Calculated properties

Within HSE06 hybrid DFT, Co2ClI5 in Amm2 (on the lattice of V2ClI5) is found to have a calculated band gap of 1.47 eV.

CrZr2NbN4 in I-4m2 (spins alternating (110) planes) was studied in DFT (PBEsol), where its calculated band gap equals 0.00 eV.

Rh2Pd3 in R-3m (at 6 GPa) was studied in DFT (PBEsol), where its calculated band gap equals 0.00 eV.

Within AM05, YScAu2Cd2 in P4/mmm (-1.5% biaxial strain in the (110) plane) is found to have a calculated band gap of 0.00 eV.

CdPt5Pd2 in I4/mmm (+5.4% shear strain between [001] and [100]) was studied in DFT-LDA, where its calculated band gap equals 0.00 eV.

HfZr2S3Se3 in R3 (-1% uniaxial strain along [11-20]) was studied in MS1, where its calculated band gap equals 0.83 eV.

AgZrNO in P4/mmm was studied in HSE06 hybrid DFT, where its calculated band gap equals 0.00 eV.

Hf3SSe3Te2 in Cm (+0.8% biaxial strain in the (100) plane) was studied in MGGAC, where its calculated band gap equals 0.49 eV.